Computed values

According to DFT-PBEsol, titanium on the vanadium site (Ti_V) in MnBiVO5 [P1] (substituted fraction x = 1/4) has a calculated energy gap between occupied and unoccupied states of 0.398 eV.
At the hybrid DFT (HSE06) level, a neutral H interstitial in InGa2P3 [P3m1] (36-atom cell) shows a calculated energy gap between occupied and unoccupied states of 0.000 eV.
At the B3PW91 level, O substituting for S in Cd3SSeTe [P63mc] (1 in 6) shows a calculated energy gap between occupied and unoccupied states of 0.902 eV.
According to TM, carbon on the germanium site (C_Ge) (site 2 of 4) in SnSi2Ge3 [P-4m2] (substituted fraction x = 1/12) has a calculated energy gap between occupied and unoccupied states of 0.000 eV.
At the hybrid DFT (HSE06) level, Ge substituting for In (next to 2 As, 1 P and 1 Sb) in In8PAs6Sb [Fmm2] (1 in 16) shows a calculated energy gap between occupied and unoccupied states of 0.000 eV.
At the N12 level, gold on the indium site (Au_In) in silver indium diselenide [R-3m] (substituted fraction x = 1/7) shows a calculated energy gap between occupied and unoccupied states of 0.191 eV.
According to DFT (LDA), a neutral nickel antisite on the arsenic site (Ni_As) in NiBiAsO5 [P-1] (calculated in a cell of 32 atoms) has a calculated energy gap between occupied and unoccupied states of 0.096 eV.
At the DFT-PBEsol level, Bi substituting for Cd in Cd2GeAs4 [Pnma] (1 in 8) shows a calculated energy gap between occupied and unoccupied states of 0.000 eV.
At the DFT-PBEsol level, carbon on the nitrogen site (C_N) in In5AlNP5 [P1] (substituted fraction x = 1/4) shows a calculated energy gap between occupied and unoccupied states of 0.000 eV.
According to DFT (r2SCAN), chromium on the mercury site (Cr_Hg) in stannite Cu2HgSnTe4 (substituted fraction x = 1/4) has a calculated energy gap between occupied and unoccupied states of 0.000 eV.
At the DFT (LDA) level, magnesium on the gallium site (Mg_Ga) in In3Ga2AlSb6 [P2] (substituted fraction x = 1/4) shows a calculated energy gap between occupied and unoccupied states of 0.000 eV.
At the DFT (LDA) level, a neutral antimony vacancy defect (Vac_Sb) (site 3 of 7) in In2Ga3Al2Sb7 [Imm2] (calculated in a cell of 28 atoms) shows a calculated energy gap between occupied and unoccupied states of 0.000 eV.
At the rVV10 level, a neutral bromine vacancy defect (Va_Br) (next to 1 Mn and 2 V) in V2MnBr6 [C2/m] (calculated in a cell of 27 atoms) (remark: not the ground state; doubtful: the moment doesn't fit the electron count, so bands are partly filled on this k-mesh) shows a calculated energy gap between occupied and unoccupied states of 0.000 eV.
According to HSE06+D3(BJ), BiSb2Te3 [P-3m1] has a calculated energy gap between occupied and unoccupied states of 0.038 eV.
At the hybrid DFT (HSE06) level, cadmium on the indium site (Cd_In) in a sheet of In2Si2P3Br3 (doped with 25% cadmium) shows a calculated energy gap between occupied and unoccupied states of 0.000 eV.
At the DFT-PBEsol level, a neutral antimony vacancy defect (Vac_Sb) (site 6 of 6) in InAl5Sb6 [Pm] (calculated in a cell of 48 atoms) shows a calculated energy gap between occupied and unoccupied states of 0.000 eV.
At the BEEF-vdW level, oxygen on the fluorine site (O_F) in manganese(II) hexafluorotitanate [Fm-3m] (substituted fraction x = 1/24) shows a calculated energy gap between occupied and unoccupied states of 0.143 eV.
According to hybrid DFT (HSE06), germanium on the arsenic site (Ge_As) (site 4 of 7) in In6Al2As7Sb [P3m1] (doped with 14.3% germanium) has a calculated energy gap between occupied and unoccupied states of 0.000 eV.
According to hybrid DFT (HSE06), P substituting for Se in Cd5Se2Te3 [Cm] (1 in 6) has a calculated energy gap between occupied and unoccupied states of 0.000 eV.
According to GW (G0W0@HSE06), P substituting for O (site 1 of 3) in Al2O3 [P21/c] (4.17% P) has a calculated energy gap between occupied and unoccupied states of 2.286 eV.
At the DFT-PBEsol level, copper on the germanium site (Cu_Ge) (5-fold site) in post-titanite CaGe2O5 (substituted fraction x = 1/8) shows a calculated energy gap between occupied and unoccupied states of 0.093 eV.
According to hybrid DFT (HSE06), a neutral carbon vacancy defect (Vac_C) in Y4CSn2 [I4/mmm] (calculated in a cell of 35 atoms) (remark: doubtful: the moment doesn't fit the electron count, so bands are partly filled on this k-mesh) has a calculated energy gap between occupied and unoccupied states of 0.000 eV, a net spin magnetisation per cell of 1 Bohr magnetons and a maximum local spin moment of 0.070 Bohr magnetons.
At the DSH level, P substituting for O (site 1 of 3) in Sr2SnO4 [P42/ncm] (1 in 16) shows a calculated energy gap between occupied and unoccupied states of 1.898 eV, a net spin magnetisation per cell of 1 Bohr magnetons and a maximum local spin moment of 0.530 Bohr magnetons.
At the HSE06+D3(BJ) level, arsenic on the selenium site (As_Se) (site 3 of 5) in HfZr2SSe5 [P3m1] (substituted fraction x = 1/20) shows a calculated energy gap between occupied and unoccupied states of 0.000 eV.
At the rev-vdW-DF2 level, a neutral nitrogen vacancy defect (Vac_N) in C3N [Cmmm] (calculated in a cell of 32 atoms) shows a calculated energy gap between occupied and unoccupied states of 0.031 eV.
According to mBEEF, a neutral antimony vacancy defect (Vac_Sb) (next to 1 Ga and 3 In) in In4GaAs3Sb2 [Cm] (calculated in a cell of 30 atoms) (remark: doubtful: the moment doesn't fit the electron count, so bands are partly filled on this k-mesh) has a calculated energy gap between occupied and unoccupied states of 0.000 eV.
At the hybrid DFT (HSE06) level, Ag substituting for Ti in orthorhombic CaTiO3 [Pnma] (1 in 8) shows a calculated energy gap between occupied and unoccupied states of 0.000 eV.
At the r2SCAN0 level, selenium on the oxygen site (Se_O) in Rb2IrO2F4 [C2/m] (substituted fraction x = 1/8) shows a calculated energy gap between occupied and unoccupied states of 2.719 eV, a net spin magnetisation per cell of 4 Bohr magnetons and a maximum local spin moment of 0.760 Bohr magnetons.
At the DFT-PBEsol level, LiAgBi2Se4 [P2/m] shows a calculated energy gap between occupied and unoccupied states of 0.136 eV.
According to DD-RSH-CAM, germanium on the phosphorus site (Ge_P) (site 2 of 2) in CsSiP2O7F [P21] (substituted fraction x = 1/8) has a calculated energy gap between occupied and unoccupied states of 6.552 eV, a net spin magnetisation per cell of 1 Bohr magnetons and a maximum local spin moment of 0.829 Bohr magnetons.
According to DFT-PBEsol, phosphorus on the tellurium site (P_Te) (next to 1 Al) in LaAlTe2 [Pm] (substituted fraction x = 1/12) has a calculated energy gap between occupied and unoccupied states of 0.000 eV.
At the HISS level, B substituting for C (2-fold site) in CsC2N5 [C2/c] (1 in 8) shows a calculated energy gap between occupied and unoccupied states of 3.263 eV, a net spin magnetisation per cell of 1 Bohr magnetons and a maximum local spin moment of 0.386 Bohr magnetons.